Calculated properties

crystal & space group & system & functional & remark & result \\
\hline
Na$_2$AgAsS$_4$ & I-4, No. 82 & (100) slab, 7.0-Å-thick slab & TASK & - & electron affinity 3.46 eV \\
AgMnO2 & C2/m & neutral O vacancy, 36-atom cell, from the pure elements & PBEsol & not the ground state & defect formation energy 2.94 eV \\
ordered In$_{0.5}$Al$_{0.5}$As$_{0.5}$Sb$_{0.5}$ & P3m1, No. 156 & neutral antisite aluminum on the arsenic sublattice (Al$_\text{As}$), cell size N$_{atoms}$ = 36 & PBEsol & - & computed gap between filled and empty levels 0.000 eV \\
Hf$_2$CrN$_3$ & Immm, No. 71 & (001) slab, 4.6-Å-thick slab & PBEsol & - & net moment 0.58 μB/atom \\
HfZrTaTe$_6$ & Cm, No. 8 & - & LDA & doubtful: it includes the strain energy of another functional's geometry & energy of formation -0.63 eV/atom \\
Mg$_4$TaNbO$_9$ & P3c1, No. 158 & - & r²SCAN & - & volume 10.7 Å³/atom \\
SrAuAg & P-6m2, No. 187 & - & PBEsol & - & density of states within about 0.2 eV of the Fermi level 0.314 states/eV per atom; mean Fermi velocity 8.209 10⁵ m/s; shear modulus (Hill average) 19.87 GPa; Young's modulus (Hill average) 52.89 GPa; elastic constant C11 105.8 GPa; elastic constant C12 71.29 GPa \\
MgAu$_2$AgAl$_2$ & P-3m1, No. 164 & (10-10) slab, 3.9-Å-thick slab & BLYP & - & density of states within about 0.2 eV of the Fermi level 0.332 states/eV per atom \\
HgAsP & - & (11-20)-oriented slab, ~9 Å thick, indexed on the ordered crystal's axes, outermost P replaced by Bi & HSE06 & - & computed smallest direct gap 0.371 eV \\
ordered PbS$_{0.5}$Te$_{0.5}$ & R-3m, No. 166 & neutral antisite lead on the tellurium sublattice (Pb$_\text{Te}$), 32-atom simulation cell, with respect to the elemental phases & r²SCAN & - & defect formation energy 2.52 eV \\
Hf$_3$ZnGa$_3$ & C2/m, No. 12 & (100) slab, 9.5-Å-thick slab & HISS & - & computed band gap 0.00 eV \\
Zr$_2$VFe$_3$ & R-3m, No. 166 & - & PBEsol & - & density of states within about 0.4 eV of the Fermi level 1.028 states/eV per atom; spin polarisation near the Fermi level -19.80 %; largest spin moment on one atom 0.868 μB \\
TiAgAl$_2$ & P4mm, No. 99 & neutral aluminum-site vacancy (V$_\text{Al}$) (next to 8 Al and 4 Ti), cell size N$_{atoms}$ = 32 & r²SCAN+D3(BJ)-ATM & - & density of states within about 0.4 eV of the Fermi level 0.567 states/eV per atom \\
SnPb$_3$Se$_4$ & C2/m, No. 12 & - & rVV10 & - & energy of formation -0.36 eV/atom \\
TaNiGa & P-6m2, No. 187 & (11-20) slab, 4.1-Å-thick slab & r²SCAN & - & density of states within about 0.2 eV of the Fermi level 0.850 states/eV per atom \\
ordered Sn$_{0.75}$Ge$_{0.25}$SSe & - & neutral antisite sulfur on the selenium sublattice (S$_\text{Se}$) (site 3 of 4) in a sheet, cell size N$_{atoms}$ = 36 & HSE06 & - & electron affinity 5.26 eV \\
tetragonal TlS & I4/mcm, No. 140 & (101) slab, 10.2-Å-thick slab & PBEsol & - & surface energy 0.32 J/m2 \\
CaCuAl & I4/mmm, No. 139 & (100) slab, 6.5-Å-thick slab & optB86b-vdW & doubtful & density of states within about 0.2 eV of the Fermi level 0.411 states/eV per atom \\
Ag$_6$Cu$_3$AlIn$_2$ & C2/m, No. 12 & - & BLYP & - & density of states within about 0.4 eV of the Fermi level 0.300 states/eV per atom \\
ThCo2P2 & P4/nmm & Bi substituting for P (4-fold site), 1 in 12 & SevenNet-0 (machine-learned potential) & - & substitution energy 3.24 eV \\
CaZnGe & P-6m2, No. 187 & (11-20) slab, 6.3-Å-thick slab & vdW-DF3-opt2 & - & work function 4.26 eV \\
BaLaAgS$_3$ & Cmcm, No. 63 & bromine dopant on a sulfur site (Br$_\text{S}$) (5-fold site), site fraction 1/18 & r²SCAN & - & lattice constant a 4.261 Å; lattice constant b 13.87 Å; lattice constant c 10.82 Å; mean distance from the doped site to its nearest neighbour 2.862 Å; change in volume per atom 0.729 % \\
ordered In$_{0.5}$Ga$_{1.5}$NSb & Cm, No. 8 & (010) slab, 3.8-Å-thick slab & r²SCAN & - & surface energy 0.20 J/m2 \\
ScAgH$_4$Cr$_2$O$_{10}$ & P-1, No. 2 & neutral hydrogen self-interstitial (H$_\text{i}$), cell size N$_{atoms}$ = 36 & r²SCAN+rVV10 & - & net spin moment of the cell 1 μB \\